Calculated properties

According to r²SCAN+U shifted to the HSE06 gap, CrIn₂O₆Sc (R3) has a n(0) of 2.05, an ε_inf of 4.21, a refractive index at a wavelength of 589 nm of 2.10, a long-wavelength birefringence of 0.045, a Δn(589 nm) of 0.049 and an Abbe number Vd of 31.

According to r²SCAN shifted to the HSE06 gap, BCaLuO₄ (Pnma) has a n(0) of 1.76, an ε_inf of 3.11, a refractive index at a wavelength of 589 nm of 1.78, a long-wavelength birefringence of 0.030, a Δn(589 nm) of 0.031 and an Abbe number Vd of 60.